Calculated properties

At the LDA level, the (100) face of orthorhombic Fe3Co [Pmma] (thickness t = 7.9 Å) (remark: doubtful: it includes the strain energy of another functional's geometry) shows an E_surf of 3.27 J/m^2.

According to PBEsol, the (001) face of tetragonal ScAlN2 [I41/amd] (thickness t = 8.4 Å) has an E_surf of 1.55 J/m^2.

According to PBE, the (11-20) face of rhombohedral CdHfO3 [R3c] (thickness t = 8.3 Å) (remark: doubtful: it includes the strain energy of another functional's geometry) has an E_surf of 1.15 J/m^2.

At the PET-MAD-S 1.6 (machine-learned potential) level, the (100) surface of Cr3GeN [P-421m] (10.6 Å film) shows an E_surf of 2.40 J/m^2.